Computed values

We ran PET-OMat-S (machine-learned potential) on tetragonal CuAg₄Al₄ (space group I4/mmm, No. 139) and found that its ΔE_f is 0.0 eV per atom.
We ran r2SCAN+D3(BJ) on a 2D sheet of monoclinic TiGeTe₆ (space group C2/m, No. 12) (1 layer) and found that its ΔE_f is -0.2 eV per atom.
We ran PET-OMAD-S (machine-learned potential) on Sc5Ir4Pd (space group P4/mmm) and found that its ΔE_f is -1.0 eV per atom.
When Hf2Ta5NbC8 (space group R3m) is calculated with r2SCAN meta-GGA, the ΔE_f is -0.9 eV per atom.
When tetragonal MgCdHgZnS₄ (space group I-4, No. 82) is calculated with HSE06 hybrid DFT, the ΔE_f is -0.9 eV per atom.
We ran r2SCAN meta-GGA on cubic Ti₅Cu₃ (space group Im-3m, No. 229) and found that its ΔE_f is 0.0 eV per atom.
We ran PET-MAD-S 1.6 (machine-learned potential) on Na3ScF6 (space group P21/c) and found that its ΔE_f is -3.6 eV per atom.
When SrAgCu2Sb2 (space group P-3m1) is calculated with SOGGA (remark: doubtful: it includes the strain energy of another functional's geometry), the ΔE_f is -0.3 eV per atom.
When tetragonal ZrNbPd₁₂Sb₂ (space group I4/mmm, No. 139) is calculated with r2SCAN meta-GGA, the ΔE_f is -0.5 eV per atom.
We ran HSE06 hybrid DFT on orthorhombic Sn₆PbGeSi₄ (space group C222, No. 21) (remark: doubtful: it includes the strain energy of another functional's geometry) and found that its ΔE_f is 0.2 eV per atom.
When rhombohedral NbS₂ (space group R3m, No. 160) is calculated with DFT (PBEsol) (remark: doubtful: it includes the strain energy of another functional's geometry), the ΔE_f is -1.1 eV per atom. As measured, NbS2 (phase not stated) has a formation enthalpy of -356 kJ/mol, or -1.23 eV/atom (298.15 K).
We ran PET-OMAD-S (machine-learned potential) on monoclinic LiAl₂Pt₃Pd₆ (space group C2/m, No. 12) and found that its ΔE_f is -0.5 eV per atom.
We ran MACE-MPA-0 (machine-learned potential) on monoclinic NiPd₇B₄ (space group Cm, No. 8) and found that its ΔE_f is -0.2 eV per atom.
We ran rev-vdW-DF2 on Te4O4SeS3 (space group Cm) (remark: doubtful: it relaxed to a cell whose proportions differ from the given one's by over 8%) and found that its ΔE_f is -0.6 eV per atom.
We ran r2SCAN+D3(BJ) on PtPd3Te8 (space group C2/m) and found that its ΔE_f is -0.4 eV per atom.
We ran MS-B86bl on tetragonal Nb₅Mo₄Al (space group P4/mmm, No. 123) (remark: doubtful: it includes the strain energy of another functional's geometry) and found that its ΔE_f is -0.2 eV per atom.